Ni(CH3CH(CH3)NCHCHNC(CH3)CH3)(iPr-dad) adsorbed on Al/Ni-terminated NiAl(110), iPr-dad: 1,4-diisopropyl-1,4-diazabutadiene by rev-vdW-DF2 => shortest bond from adsorbate Ni to surface Ni 2.39 Å, shortest bond from adsorbate Ni to surface Al 2.60 Å, shortest bond from adsorbate N to surface Al 1.96 Å, shortest bond from adsorbate N to surface Ni 2.17 Å, shortest bond from adsorbate C to surface Ni 2.05 Å, shortest bond from adsorbate C to surface Al 2.49 Å
Ni(acac)2 adsorbed on Ni/Si-terminated NiSi(111) precovered with 2.6 Si per nm², 1.54 nm² cell, acac: acetylacetonate by rev-vdW-DF2 => shortest bond from adsorbate Ni to surface Ni 2.53 Å, shortest bond from adsorbate O to surface Si 1.74 Å, shortest bond from adsorbate C to surface Si 1.98 Å, longest C-C bond length within the adsorbate 1.52 Å, longest Ni-O bond length within the adsorbate 2.15 Å, longest C-O bond length within the adsorbate 1.48 Å